Computed values

| compound | symmetry | theory | result |
|---|---|---|---|
| WMoPdSi$_{3}$ | Amm2, No. 38 | r²SCAN | mass density 9.245 g/cc; avg. NN distance r$_{NN}$ 2.565 angstrom; lattice constant a 4.519 angstrom; lattice parameter b 4.521 angstrom; length of lattice vector c 8.273 angstrom; average nearest-neighbor distance at the 10-coordinate Pd site 2.685 angstrom |
| NbTi$_{3}$O$_{8}$ | P6$_{3}$mc, No. 186 | r²SCAN | mass density 4.289 g/cc; avg. NN distance r$_{NN}$ 1.956 angstrom; lattice constant a 5.934 angstrom; length of lattice vector c 9.257 angstrom; closest interatomic contact involving niobium 1.956 angstrom |